DFT results

- bixbyite indium oxide (Ia-3), Ru incorporated on the In sublattice, charge +1, spin 1, on the In site with 6 O at a mean 2.18 Å, about Ci symmetry: r²SCAN on HSE06 geometries total indium spin population 0.05 electrons, total oxygen spin population 0.40 electrons, total ruthenium spin population 1.55 electrons